Calculated properties

Formula; Symmetry; Method; Reflectance at 450 nm [%]; Reflectance at 550 nm [%]; Reflectance at 633 nm [%]; Reflectance at 650 nm [%]
BaCuF6; R-3m; r²SCAN; 22; 17; 9; 9
SrPtCu2; Pmmn; r²SCAN; 50; 51; 55; 55